Simulation summary

| crystal | theory | remark | reaction enthalpy ΔH_r (298 K) [kJ mol⁻¹] |
|---|---|---|---|
| gas-phase protolysis NbH3Cp2 + N2H4 → NbH3(NH2NH)Cp + CpH | PW6B95-D3(BJ)//ωB97X-D3(BJ) | the same calculation in ωB97M-V missed its lab check on transition metals' reaction enthalpies | 119.7 |